First-principles data

- ZnIr2Ge (Fm-3m): TM V/N 13.7 Å^3/atom
- LuSc3In2F14 (Imm2, no. 44): optB88-vdW V/N 15.0 Å^3/atom
- Cu2In4AsPSe4 (C222, no. 21): PET-OMAD-S (machine-learned potential) V/N 25.0 Å^3/atom
- Sc4PAsBi2 (Imma, no. 74), C2/m configuration, 62% heteroatomic pairs: DFT-PBEsol V/N 22.5 Å^3/atom
- Y2ScInN4 (Pmm2, no. 25): DFT-r2SCAN V/N 13.4 Å^3/atom
- MnAu4Mg3 (I4/mmm, no. 139): BEEF-vdW V/N 18.1 Å^3/atom
- Mo3Ni5 (Pmm2): DFT-r2SCAN V/N 12.4 Å^3/atom
- RuCo3NiAg3 (P1, no. 1), P1 configuration, 43% heteroatomic pairs: DFT-PBEsol V/N 13.2 Å^3/atom
- Ag2CdSiS2Se2 (C2, no. 5), biaxial ε∥ = +0.8%, (001) plane: DFT-HSE06 V/N 24.2 Å^3/atom
- NbAl6 (C2/m, no. 12): DFT-PBEsol V/N 16.4 Å^3/atom
- Co5Ga4Al (P4/mmm): DFT-r2SCAN V/N 11.5 Å^3/atom
- Ag2Cu3Al5 (Cm, no. 8), biaxial ε∥ = -1.6%, (100) plane: PET-OMAD-S (machine-learned potential) V/N 14.7 Å^3/atom